Simulation summary

clean InP(110), surface In atom (bonded to 3 P, and to N of the adsorbate; 0.3 Å below the adsorbate-free surface's top heavy atom; one of 2 alike) beside the adsorbed product of the step N2H4 → NHNH2* + H* (N2H4 dissociates at a bond to H), coverage = 0.68/nm2
functional: r2SCAN on r2SCAN+rVV10 geometries
remark: the product may have lower forms
Bader charge on In in the ground state: 1.09 e
final-state Bader charge of In, including the core-hole charge: 1.28 e
range (max − min) of In 3d5/2 shifts over like atoms in the initial-state approximation: 0.17 eV

interstitially incorporated In in amorphous W64B20N16, geometry-optimized from the largest cavities, site average
functional: r2SCAN
remark: a learned potential made the glass
Bader charge of In at the transition state of the easiest hop: 0.33 e
Bader atomic volume of In at the saddle point of the lowest-barrier jump: 15.8 Å^3
magnetic moment of In at the easiest hop's saddle: 0 Bohr magnetons
first-neighbor distance of In at the saddle of the hop with the lowest activation energy: 2.24 Å